Calculations on a 2D form of zinc aluminum sulfide (ZnAl₂S₄) (space group R3m) (2L) with PBE+D3(BJ) (remark: doubtful) yield an electron work function of 3.0 eV.
Calculations on a 2D form of BiSbS₃ (space group P2₁/m) (1L) with HSE06@PBE yield an electron affinity χ of 4.9 eV.
With GGA-PBEsol, we obtain for a neutral titanium antisite on the hafnium site in Hf₂Ti₂CN₃ (space group R-3m) (32-atom host supercell) a mean outward relaxation of the nearest neighbours around the defect of -0.028 angstrom and a maximum host-atom displacement of 0.036 angstrom.
With GGA-PBE, we obtain for the CrMnSe₂(10-10) surface (space group P-3m1) (9.9 Å thick film) (remark: not the ground state) a density of electronic states g(E) within roughly 0.2 eV on either side of the Fermi level of 0.567 states/eV per atom, a spin polarization near E_F of 4.93 % and a maximum spin magnetic moment on a single atom of 3.996 μB.
With r2SCAN meta-GGA, we obtain for Ti₃Ta₃Ru₄Cu₂ (space group P-3m1) a density of electronic states g(E) within roughly 0.4 eV on either side of the Fermi level of 0.509 states/eV per atom.
Calculations on a substitutional phosphorus impurity at the carbon site in ordered Ta₀.₅Nb₀.₅C (space group R-3m) (substituted fraction x = 1/14) with r2SCAN meta-GGA yield a substitution energy E_sub of 1.6 eV.
Calculations on CrFeO₃ (space group R32) with SCAN yield a maximum spin magnetic moment on a single atom of 3.979 μB.
Calculations on Si₂CO₆ (space group C2) with DFT-LDA yield a formation energy from the elements of -2.5 eV/atom.
Calculations on In3GaSe4 (space group Cm) with MACE-MPA-0+D3(BJ) (machine-learned potential) yield a mean atomic volume of 29 Å³ per atom.
With GGA-PBE, we obtain for YScInN3 (space group I4mm) a compression modulus of 164 GPa.
Calculations on the PdNiGeSi(010) surface (space group Pmn2₁) (11.1 Å thick film) with GGA-PBE yield an electron work function of 4.6 eV.
With DFT-LDA, we obtain for a sheet of AlNbN2Br2 (space group Pm) (2 layers) (remark: doubtful) an electron affinity χ of 4.9 eV.